r2SCAN gives ZnPd<sub>3</sub> in Pmmm, #47 (on the lattice of Rh3Zn) (remark: doubtful: the average over energy may be far from the value at the Fermi level itself, and can even change the other way) a density of states within about 0.2 eV of the Fermi level of 0.722 states/eV per atom. HSE06 predicts that AlHg<sub>2</sub> in Cmmm, #65 has a density of states within about 0.2 eV of the Fermi level of 0.361 states/eV per atom. mBEEF predicts that Hf<sub>3</sub>MgN in Pm-3m, #221 has a density of states within about 0.2 eV of the Fermi level of 0.497 states/eV per atom. r2SCAN gives ZrTaSi<sub>4</sub> in Cm, #8 a density of states within about 0.2 eV of the Fermi level of 0.441 states/eV per atom, a Drude plasma energy (mean over directions) of 3.789 eV and a resistivity times mean free path, ρλ (mean over directions) of 17.09 10⁻¹⁶ Ω m². r2SCAN predicts that CuInSb in Fmmm has a density of states within about 0.2 eV of the Fermi level of 0.367 states/eV per atom, a Drude plasma energy (mean over directions) of 7.054 eV and a resistivity times mean free path, ρλ (mean over directions) of 10.75 10⁻¹⁶ Ω m². r2SCAN+SOC predicts that Sn<sub>2</sub>HfSe<sub>5</sub>Te in Cm, #8 has a density of states within about 0.2 eV of the Fermi level of 0.224 states/eV per atom. SCAN predicts that Hf4BN3 in Pm-3m has a density of states within about 0.2 eV of the Fermi level of 0.263 states/eV per atom. PBEsol predicts that Hf<sub>2</sub>YN<sub>3</sub> in P-3m1, #164 has a density of states within about 0.2 eV of the Fermi level of 0.245 states/eV per atom. HSE06 predicts that CuAu in P-6m2, #187 has a density of states within about 0.2 eV of the Fermi level of 0.231 states/eV per atom and a mean Fermi velocity of 13.87 10⁵ m/s. PBEsol gives AlRu<sub>2</sub>Mo in P4/mmm, #123 a density of states within about 0.2 eV of the Fermi level of 0.572 states/eV per atom, a mean Fermi velocity of 4.976 10⁵ m/s, a shear modulus (Hill average) of 130.2 GPa, a Young's modulus (Hill average) of 335.5 GPa, an elastic constant C11 of 405.9 GPa and an elastic constant C12 of 165.7 GPa. PBEsol predicts that Ag<sub>5</sub>Pd in Cmmm, #65 (+1.6% biaxial strain in the (100) plane) has a density of states within about 0.2 eV of the Fermi level of 0.282 states/eV per atom, an energy relative to the unstrained cell of 2.694 meV/atom and a mean in-plane stress, positive in tension of 1.604 GPa. r2SCAN predicts that titanium nitride (-2.4% biaxial strain in the (111) plane) has a density of states within about 0.2 eV of the Fermi level of 0.390 states/eV per atom, a mean Fermi velocity of 7.454 10⁵ m/s, a Drude plasma energy (mean over directions) of 8.062 eV, a Drude plasma energy (in the basal plane) of 8.167 eV, a Drude plasma energy (along c) of 7.847 eV and a resistivity times mean free path, ρλ (mean over directions) of 5.913 10⁻¹⁶ Ω m². In the lab, unstrained TiN (Fm-3m) shows a plasma energy of 7 eV. PBEsol gives HgPtTi in P4/nmm, #129 (+3.6% shear strain between [100] and [001]) a density of states within about 0.2 eV of the Fermi level of 0.902 states/eV per atom, an energy relative to the unstrained cell of 3.216 meV/atom and a shear stress of 1.672 GPa. PBEsol gives HfTaN in Pmn21 a density of states within about 0.2 eV of the Fermi level of 0.265 states/eV per atom, a shear modulus (Hill average) of 145.8 GPa, a Young's modulus (Hill average) of 364.5 GPa, a Drude plasma energy (mean over directions) of 2.600 eV, a resistivity times mean free path, ρλ (mean over directions) of 32.22 10⁻¹⁶ Ω m² and a Poisson's ratio (Hill average) of 0.250. BEEF-vdW predicts that VNb<sub>2</sub>TaC<sub>4</sub> in P3m1, #156 has a density of states within about 0.2 eV of the Fermi level of 0.672 states/eV per atom. TASK predicts that In<sub>2</sub>Ir<sub>2</sub>B in Immm, #71 (at 1.5 GPa) has a density of states within about 0.2 eV of the Fermi level of 0.274 states/eV per atom. HSE06 gives Hf<sub>4</sub>Mg<sub>2</sub>CN in P-3m1, #164 (on the lattice of Mg2Ti4CN) a density of states within about 0.2 eV of the Fermi level of 0.422 states/eV per atom. vdW-DF gives GaIr<sub>2</sub>Nb in I4/mmm, #139 a density of states within about 0.2 eV of the Fermi level of 0.366 states/eV per atom and a mean Fermi velocity of 3.824 10⁵ m/s. WC gives ScTaN2 in P63/mmc a density of states within about 0.2 eV of the Fermi level of 0.023 states/eV per atom. HSE06+D3(BJ) predicts that TaF4 in I4/mmm (-3% biaxial strain in the (001) plane) has a density of states within about 0.2 eV of the Fermi level of 0.216 states/eV per atom, an energy relative to the unstrained cell of 30.77 meV/atom and a mean in-plane stress, positive in tension of -13.38 GPa. r2SCAN predicts that Pd<sub>3</sub>CuW<sub>2</sub> in Pmm2, #25 has a density of states within about 0.2 eV of the Fermi level of 0.530 states/eV per atom. PBEsol+SOC predicts that InNdOSe<sub>2</sub> in P4/nmm, #129 has a density of states within about 0.2 eV of the Fermi level of 1.213 states/eV per atom, a largest spin moment on one atom of 2.754 μB and a largest orbital moment on one atom, in size of 2.171 μB. LDA gives SnPtMg<sub>2</sub> in P6<sub>3</sub>/mmc, #194 a density of states within about 0.2 eV of the Fermi level of 0.220 states/eV per atom. r2SCAN+SOC gives Hf<sub>2</sub>MgC in R-3m, #166 a density of states within about 0.2 eV of the Fermi level of 0.454 states/eV per atom and a mean Fermi velocity of 3.820 10⁵ m/s.